DFT results

CTe2 (space group Pbcn), at 2 GPa | r2SCAN+D3(BJ) | calculated VBM–CBM gap: 0.0 eV